DFT results

HSEsol predicts that Mn2IrN(11-20) (P-6m2) (9.2 Å slab) has a theoretical electronic band gap of 0.00 eV.
LDA predicts that the (010) surface of Pb4S3Se (P21/m) (4.2 Å film) has a theoretical electronic band gap of 1.48 eV.